With r²SCAN+rVV10, we obtain for Sr/W co-doped orthorhombic Pbcn HfO2 with 6.25% Sr and 6.25% W on the cation sites (stress-free, one quasi-random Hf28Sr2W2O64 cell) (remark: not checked against measurements) a shortest axis of the pseudocubic unit cell of 4.979 Å, a length of the middle pseudocubic axis of 5.165 Å and a longest pseudocubic lattice constant of 5.625 Å.
Calculations on Hf on Si's site next to Mg on Si's site in beta-Si3N4 (space group P63/m) (in its lowest form at each charge) with HSE06 (remark: not checked against measurements) yield a charge-state -1 relaxation volume, Fermi level pinned to the valence band edge of 19.7 Å³ and an Ω_rel for q = -1 with EF at the conduction-band minimum of 17.5 Å³.
Calculations on the reaction SiH3Cl* → SiH2Cl* + H* on Si-terminated TaSi2(10-12) precovered with 6.5 I per nm² (1.53 nm² cell) with optB88-vdW//rev-vdW-DF2 (remark: the same calculation in rev-vdW-DF2 missed its lab check on clean surfaces' barriers; the barrier may be far too high, as the path may not begin at the reactant's lowest pose; the surface itself rearranges; the layer rearranges into a higher form than its reference, and a lower one may exist; the search may have missed a lower arrangement of the layer; getting through the layer probably has a higher barrier; it binds differently on the clean surface) yield a coverage-induced shift of the transition-state energy from its clean-surface value, both relative to the gas phase of 1.68 eV.
Calculations on Tc on Si's site in alpha-quartz SiO2 (space group P3221) (net spin 3 μB at charge -2 and 4 μB at charge -3, in a metastable form at charge -2) with DD-r²SCAN (remark: an unsure charge correction; such values missed their lab check) yield a classical (Franck-Condon) emission energy for radiative electron capture at charge -2 of 0.24 eV, a vertical photoionization energy for electron emission from charge state -3 of 3.35 eV, a vertical PL energy, valence band hole captured by the defect at q = -3 of 7.23 eV and a Franck-Condon photoionization energy for hole release from charge -2 of 10.34 eV.